DFT results

Formula & Case & Theory & Remark & O 1s binding energy shift without final-state effects, relative to the O average in the defect-free film [eV] & Initial-state chemical shift of the O 1s XPS binding energy from the same atom's defect-free value [eV] \\
\hline
melt-quenched amorphous InGaZnO$_{4}$ (quench rate 3 K/ps) & O atom (bonded to 1 In, 1 Ga and 1 Zn; 3.76 Å from the defect) at interstitial H (charge -1; as H on metal; nearest metals Zn at 1.6 Å, Ga at 1.7 Å, Zn at 3.0 Å, Ga at 3.2 Å and In at 3.3 Å) & r2SCAN & not checked against measurements; a learned potential made the glass; usually not the lowest form at this charge; without the cell's charged background, about 0.2 eV higher per unit of positive charge; with the core hole its sign may differ & -0.32 & -0.23 \\
amorphous In-Ga oxide (In:Ga = 2:1) & O atom (bonded to 2 In and 1 Ga; 3.10 Å from the defect) at an O vacancy (charge 0; the missing O was bonded to 1 In and 2 Ga; nearest metals In at 1.5 Å, Ga at 1.9 Å, In at 3.2 Å, Ga at 3.2 Å and Ga at 3.4 Å) & r2SCAN & not checked against measurements; a learned potential made the glass; includes a lasting rearrangement of the glass; with the core hole its sign may differ & 0.15 & 0.02 \\
a-InGaZnO (In:Ga:Zn = 2:1:3) & O atom (bonded to 3 In and 1 Zn; 2.91 Å from the defect) at an O vacancy holding one H (charge +1; as H on metal; the missing O was bonded to 3 In; nearest metals In at 2.1 Å, In at 2.2 Å, In at 2.6 Å, Ga at 2.7 Å and Ga at 3.2 Å) & r2SCAN & not checked against measurements; a learned potential made the glass; without the cell's charged background, about 0.2 eV higher per unit of positive charge; with the core hole its sign may differ & 0.14 & 0.10 \\
amorphous In-Ga-Zn oxide (In:Ga:Zn = 2:3:1) & O atom (bonded to 1 In, 2 Ga and 1 Zn; 3.05 Å from the defect) at an O vacancy holding one H (charge -1; as H on metal; the missing O was bonded to 1 In, 1 Ga and 2 Zn; nearest metals Zn at 1.8 Å, Zn at 1.9 Å, Ga at 2.1 Å, In at 2.4 Å and In at 3.4 Å) & r2SCAN & not checked against measurements; a learned potential made the glass; metals trap two of the electrons, and in HSE06 such forms are almost never as stable as charge +1; without the cell's charged background, about 0.2 eV higher per unit of positive charge; with the core hole its sign may differ & 0.44 & -0.23 \\
amorphous In-Ga-Zn oxide (In:Ga:Zn = 3:2:1) & O atom (bonded to 2 In and 1 Ga; 3.75 Å from the defect) at an O vacancy (charge +2; the missing O was bonded to 3 In; nearest metals In at 2.0 Å, In at 2.3 Å, In at 2.4 Å, Ga at 3.1 Å and Ga at 3.4 Å) & r2SCAN & not checked against measurements; a learned potential made the glass; without the cell's charged background, about 0.2 eV higher per unit of positive charge; with the core hole its sign may differ & -0.34 & -0.03 \\
amorphous In-Ga oxide (In:Ga = 1:1) & O atom (bonded to 3 In and 1 Ga; 2.61 Å from the defect) at an O vacancy (charge +2; the missing O was bonded to 3 In and 1 Ga; nearest metals In at 2.1 Å, Ga at 2.2 Å, In at 2.3 Å, In at 2.6 Å and Ga at 3.4 Å) & r2SCAN & not checked against measurements; a learned potential made the glass; without the cell's charged background, about 0.2 eV higher per unit of positive charge; with the core hole its sign may differ & 0.50 & 0.40 \\
a-InGaZnO (In:Ga:Zn = 1:3:6) & O atom (bonded to 1 In, 1 Ga and 1 Zn; 2.56 Å from the defect) at interstitial H (charge -1; as H on metal; nearest metals Ga at 1.6 Å, Ga at 2.0 Å, Ga at 2.9 Å, In at 3.0 Å and Zn at 3.3 Å) & r2SCAN & not checked against measurements; a learned potential made the glass; usually not the lowest form at this charge; without the cell's charged background, about 0.2 eV higher per unit of positive charge; with the core hole its sign may differ & -0.02 & -0.17 \\
amorphous ternary oxide containing gallium and zinc in a mole ratio of 1 to 2 & O atom (bonded to 1 Ga and 3 Zn; 2.63 Å from the defect) at an O vacancy (charge 0; the missing O was bonded to 1 Ga and 3 Zn; nearest metals Zn at 1.6 Å, Zn at 1.7 Å, Ga at 1.8 Å, Zn at 2.3 Å and Zn at 3.5 Å) & r2SCAN & not checked against measurements; a learned potential made the glass; with the core hole its sign may differ & 0.70 & 0.20 \\
amorphous In-Zn oxide (In:Zn = 2:1) & O atom (bonded to 1 In and 3 Zn; 2.82 Å from the defect) at interstitial H (charge -1; as H on metal; nearest metals In at 1.8 Å, In at 2.0 Å, Zn at 2.9 Å, Zn at 3.1 Å and In at 3.4 Å) & r2SCAN & not checked against measurements; a learned potential made the glass; usually not the lowest form at this charge; without the cell's charged background, about 0.2 eV higher per unit of positive charge; with the core hole its sign may differ & -0.10 & -0.03 \\
a-InGaZnO (In:Ga:Zn = 1:4:1) & O atom (bonded to 2 In, 1 Ga and 1 Zn; 2.73 Å from the defect) at interstitial H (charge +1; as a hydroxyl; nearest metals Ga at 2.4 Å, Zn at 2.5 Å, In at 2.6 Å, In at 2.8 Å and Zn at 3.4 Å) & r2SCAN & not checked against measurements; a learned potential made the glass; without the cell's charged background, about 0.2 eV higher per unit of positive charge; with the core hole its sign may differ & 0.15 & 0.17 \\
amorphous Ga$_{2}$O$_{3}$ & O atom (bonded to 3 Ga; 3.84 Å from the defect) at an O vacancy holding two H (charge 0; as two H on metals; the missing O was bonded to 3 Ga; nearest metals Ga at 1.9 Å, Ga at 2.2 Å, Ga at 2.6 Å, Ga at 2.7 Å and Ga at 2.9 Å) & r2SCAN & not checked against measurements; a learned potential made the glass; with the core hole its sign may differ & -0.11 & 0.02 \\
amorphous ternary oxide containing indium and gallium in a mole ratio of 1 to 2 & O atom (bonded to 3 Ga; to 1 In and 3 Ga without the defect; 3.42 Å from the defect) at an O vacancy (charge +2; the missing O was bonded to 3 In and 1 Ga; nearest metals Ga at 2.3 Å, In at 2.3 Å, In at 2.4 Å, In at 2.7 Å and Ga at 2.9 Å) & r2SCAN & not checked against measurements; a learned potential made the glass; without the cell's charged background, about 0.2 eV higher per unit of positive charge; with the core hole its sign may differ & 0.51 & -0.54 \\